Calculated properties

At the ωB97M-V/SMD//B3LYP-D4 level, the first transition state in the aqueous cleavage of the Si-Cl bond of SiCl(OH)2-Cl by HF (3 further explicit waters, etchant at 1 mol/L, associative path; at this point: Si-F forms and 2 H transfers) shows a Si-Cl Wiberg bond order (bond to the leaving group) of 0.83, an intrinsic atomic orbital charge on the central Si of 1.60 e, an intrinsic atomic orbital charge on the leaving Cl of -0.37 e and a Si-F Wiberg bond order (forming bond) of 0.18. At the r2SCAN on r2SCAN+rVV10 geometries level, a Cl atom (bonded to Si of the surface; one of 2 alike) of reacted HfCl4 (split into Cl2Hf (on N and Si) and 2 × Cl (on Si)) on bare β-Si3N4(10-10) (coverage 0.76 per nm²) (remark: other products may be lower) shows a Bader charge of Cl (ground state) of -0.77 e, a Bader charge of Cl (with the core hole, counting its charge) of 0.01 e and an adsorbate's gain of Bader electrons with the core hole (which overstates the charge transfer) of 0.20. According to ωB97M-V//ωB97X-D3(BJ), gaseous ZnMe(NMe2) (name: (dimethylamido)(methyl)zinc) (remark: not checked against measurements; the ion is at best metastable) has an adiabatic electron affinity of -0.32 eV and an anion vertical detachment energy of 0.56 eV. According to RPBE//rev-vdW-DF2, scission of SiCl2I2* into SiClI2* and Cl* on Si-terminated MnP-type RhSi(011) (cell axes ordered b < a < c) (remark: a reactant or product has no intact minimum; further bonds break past the saddle; the reactant is unbound in this method, so this means little) has an activation barrier from the adsorbed reactant of 0.35 eV. According to r²SCAN, an O atom (bonded to 4 In; 3.11 Å from the defect) at an O vacancy holding one H (charge +1; as H on metal; the missing O was bonded to 4 In; nearest metals In at 2.1 Å, In at 2.2 Å, In at 2.3 Å, In at 3.0 Å and Ga at 3.3 Å) in amorphous In-Ga mixed oxide with a molar In-to-Ga ratio of 3:1 (remark: not checked against measurements; a learned potential made the glass; without the cell's charged background, about 0.2 eV higher per unit of positive charge; with the core hole its sign may differ) has an initial-state O 1s binding-energy shift (relative to its element's mean in the defect-free film) of 0.59 eV and an initial-state O 1s binding-energy shift (relative to the same atom without the defect) of 0.08 eV. According to rev-vdW-DF2, the iridium (111) surface with adsorbed SiF (slab area 1.03 × 10⁻¹⁴ cm² per cell) (remark: the surface itself rearranges; at best metastable in rev-vdW-DF2; lies above a mixture of thinner and denser layers in rev-vdW-DF2) has a mean formation energy per adsorbate (14.5 per nm², against HF(g), SiH4(g) and H2(g)) of -1.86 eV. At the rev-vdW-DF2 level, SiCl4 adsorbed on Cu(111) shows a zero-point energy change on adsorption of 0.02 eV, a net Bader charge on the adsorbate of -0.04 e, a work function change on adsorption (one adsorbate per 0.9 nm²) of -0.34 eV and a highest harmonic wavenumber of the adsorbate of 594 cm-1. At the RPBE//PBE0-D3(BJ) level, the gas-phase reaction Mo(CO)6 → Mo(CO)5 + CO (remark: the same calculation in ωB97M-V missed its lab check) shows a reaction enthalpy at 298 K of 137.4 kJ/mol. At the HSE06 level, interstitial C in 2H-WSe2 (space group P63/mmc) (remark: a lower state may be missing; this method missed its lab check) shows a highest stable charge of 0.00 e and a lowest stable charge of -2 e. According to HSE06 on r2SCAN+rVV10 geometries, Al substituting for Hf at the 180° domain wall on (010) in ferroelectric orthorhombic (Pca2_1) HfO2 (with the tetragonal pattern reversed and the polar layers in register, which is locally Pbca, at -2% biaxial strain across the polar axis, charge -1, defect at (0, 0, 0) of the non-polar parent's cell, one defect per 52 Å² of wall) (remark: not checked against measurements; uncorrected for its images' field, which can attract the wall) has a binding energy to the wall (positive if they attract) of 0.021 eV and a size of its energy difference between the two domains of 0.000 eV. According to r2SCAN+rVV10, a gain peak (mostly the antisymmetric P-H stretch of PH2 bonded to Ge) in the infrared difference spectrum (after less before, reacting groups only, field normal to the surface, 20 cm-1 line width) of the step PH3(g) → PH2* + H* (at the two atoms of one dimer (bare Ge and bare Ge)) on clean, 2×1-reconstructed (001) face of silicon (computational cell 2.4 nm² in area) (remark: not checked against measurements; this method's intensities are noisy on Si and Ge, and weak ones by twofold or more; the product may have lower forms) has an infrared intensity gained (per cell, as that of one line of the same height) of 2.7 km/mol. According to TASK, an N dangling bond bonded to two Si, close to the interface of Si3N4 on (001) Si (at a depth of 4.1 Å in amorphous Si3N4 from interface 2) (remark: one site in one model; one charge is only metastable; the same calculation in HSE06 missed its lab check) has a transition level above valence band of Si (+1/0) of -1.48 eV. At the r²SCAN level, an In atom (bonded to 6 O; 3.31 Å from the defect) at an O vacancy (charge +2; the missing O was bonded to 4 In; nearest metals In at 2.1 Å, In at 2.3 Å, In at 2.7 Å, In at 2.9 Å and In at 3.2 Å) in amorphous indium gallium zinc oxide with an atomic ratio of In:Ga:Zn = 10:1:1 (remark: such values missed their lab check, which had only other elements; a learned potential made the glass; the sign means little, as η is near 1) shows a quadrupole coupling C_Q of ¹¹⁵In of 75 MHz and a field-gradient asymmetry η of 0.92. At the scalar-relativistic r2SCAN level, an isolated neutral N–Mo atom pair (lowest-lying electronic state obtained) shows a highest occupied orbital energy (0.45 Å apart) of -3.69 eV, a highest occupied orbital energy (0.5 Å apart) of -3.53 eV, a highest occupied orbital energy (0.6 Å apart) of -3.42 eV, a highest occupied orbital energy (0.7 Å apart) of -2.96 eV, a highest occupied orbital energy (0.8 Å apart) of -2.26 eV and a highest occupied orbital energy (0.9 Å apart) of -3.24 eV. According to B3LYP-D4/C-PCM, the transition state in the aqueous cleavage of the Ge-Si bond of Ge(OSiH3)3-SiH3 (a cluster model of SiGe under its native oxide) by HF (3 further explicit waters, etchant at 1 mol/L, direct path with no adduct; at this point: Ge-F forms, Ge-Si breaks and 4 H transfers) has a Ge-Si distance (bond to the leaving group) of 2.620 Å, a magnitude of the imaginary frequency of 1244 cm-1, a Ge-F distance (forming bond) of 1.888 Å and an angle between the forming bond and the bond to the leaving group of 79 degrees. According to r2SCAN ΔSCF, an O atom (bonded to 2 Zr at 2.08 to 2.28 Å and 2 Hf at 2.16 to 2.21 Å; 2.4 Å from the defect's centre; 4.1 Å into the orthorhombic Hf0.5Zr0.5O2 from the electrode's outer plane that the polarization points away from) at an O vacancy (3.8 Å into the orthorhombic Hf0.5Zr0.5O2 from the electrode's outer plane that the polarization points away from) in a stack of orthorhombic Hf0.5Zr0.5O2 slab between the (111) surfaces of two TiN electrodes, with a further 5.6 O atoms per square nanometre (remark: atoms' shifts narrowly missed their lab check; one small model of the interface; the oxide has a head-to-head domain wall) has a core-level O 1s binding-energy shift (relative to the same atom without the defect) of 0.08 eV. According to r2SCAN+rVV10, Pca21-phase Hf0.5Zr0.5O2 doped with 6.25% Gd and 6.25% Ga (cation-site basis) and containing 3.12% compensating O vacancies (O-site basis) (stress-free, single Hf14Zr14Gd2Ga2O62 special quasirandom structure, collective polarization reversal through the Pbcm intermediate with oxygen crossing the cation planes) (remark: this method missed its lab check; includes an atom's hop to another site; real films switch at far lower fields) has an intrinsic coercive field from the path's steepest slope (forward) of 19.8 MV/cm and an intrinsic coercive field from the path's steepest slope (backward) of 15.4 MV/cm. At the transition-state theory on ωB97M(2)//PBE0-D3(BJ) level, the gas-phase reaction Zr(tBu)4 → ZrH(tBu)3 + Me2C=CH2 (remark: not checked against measurements) shows a log10 of the high-pressure rate constant in s⁻¹ (200 °C) of -2.5, a log10 of the high-pressure rate constant in s⁻¹ (300 °C) of 0.3 and a log10 of the high-pressure rate constant in s⁻¹ (400 °C) of 2.2. At the r2SCAN+rVV10 level, the reaction O-H* + SiH(NMe2)3 → O-SiH(NMe2)2* + HNMe2 (SiH(NMe2)3 = tris(dimethylamino)silane) at a full inhibitor layer of (dimethylamino)trimethylsilane (bound by SiMe3(NMe2) + H* → SiC3H9* + C2H7N; 2.8 per nm²) on amorphous SiO2 with 4.1 OH/nm² (1.45 nm² of surface per supercell) (remark: an unconfirmed saddle; one patch of a glass that a learned potential made; the slab has a lower form) shows a reacting H-N distance at the transition state of 1.03 Å, a reacting Si-O distance at the transition state of 2.35 Å, a reacting O-H distance at the transition state of 1.96 Å and a reacting Si-N distance at the transition state of 1.88 Å. At the RPBE//rev-vdW-DF2 level, N2H4* → NH2NH* + H* on the Mo/N-terminated β-Mo2N(001) surface shows an activation barrier from the adsorbed reactant of 0.67 eV and an energy of the transition state relative to the gas-phase reactant of -0.17 eV. At the HSE06 on r2SCAN+rVV10 geometries level, polar orthorhombic (Pca21) ZrO2 with Gd on 6.25% of the cation sites, Sc on 6.25% of the cation sites and compensating vacancies on 3.12% of the O sites (stress-free, one quasi-random Zr28Gd2Sc2O62 cell, uniform polarization reversal through the tetragonal structure) (remark: not checked against measurements; a more distorted form of the stress-free polar phase is lower; the tetragonal structure is distorted; the reversed state isn't stable) shows a barrier to reach the tetragonal phase of 22.5 meV per formula unit. At the ωB97M-V//ωB97X-D3(BJ) level, the gas-phase oxidative addition Ru(CO)3 + CH3OH → RuH(CH3O)(CO)3 (remark: this method missed its lab check on transition metals' reaction enthalpies) shows a reaction enthalpy at 298 K of -127.9 kJ/mol, a Gibbs energy of reaction at 100 °C and 1 bar of -65.9 kJ/mol, a Gibbs energy of reaction at 200 °C and 1 bar of -48.8 kJ/mol, a Gibbs energy of reaction at 300 °C and 1 bar of -31.7 kJ/mol and a Gibbs energy of reaction at 400 °C and 1 bar of -14.8 kJ/mol. According to harmonic transition-state theory on RPBE//rev-vdW-DF2, the surface reaction WCl6* + Si* → WCl5* + SiCl* on the Si-terminated (112) surface of tetragonal WSi2 has a log10 of the forward rate constant in s⁻¹ (200 °C, per site at unit coverages) of 5.1, a log10 of the forward rate constant in s⁻¹ (300 °C, per site at unit coverages) of 6.5, a log10 of the forward rate constant in s⁻¹ (400 °C, per site at unit coverages) of 7.4 and a log10 of the backward rate constant in s⁻¹ (300 °C, per site at unit coverages) of 3.1. At the rev-vdW-DF2 level, Al(C2H5)(acetylacetonate) adsorbed on Al/Ir-terminated IrAl(110) (acac: acetylacetonate) (remark: this method missed its lab check) shows a formation energy (against Al(s), CH4(g), H2O(g) and H2(g)) of 2.44 eV.